Simulation summary

| compound | symmetry | theory | effective mass of electrons [mₑ] |
|---|---|---|---|
| Cs3Mn2Br7 | I4/mmm | r2SCAN+U+rVV10 | 0.43 |
| NiCo3O8 | Cmc2_1 | r2SCAN+U | 6.10 |
| TcI3Br | P21/m | r2SCAN+rVV10 | 6.10 |
| Al3BC | P6_3/mmc | r²SCAN | 0.27 |